DFT results

We ran r²SCAN on a Si vacancy near the interface of SiO2 on the polar faces of 4H-SiC (model 4) (SiC side of interface 2 between C-face 4H-SiC(000-1) and SiO2, depth 3.8 Å, site with bonds to 4 C) (remark: one site in one model; one charge is only metastable; the same calculation in HSE06 missed its lab check) and found that its thermodynamic transition level ε(-3/-4) relative to the 4H-SiC valence band maximum is 2.91 eV.